Simulation summary

When a Ga atom (bonded to 4 O at 1.85 to 1.89 Å) (the lower in coupling of 2 such) in a-InGaZnO4 (cooling rate 3 K/ps) (defect-free, quenched sample 5) is calculated with HSE06 on r2SCAN geometries (remark: such values missed their lab check; a learned potential made the glass), the quadrupole coupling C_Q of ⁷¹Ga is -10.5 MHz.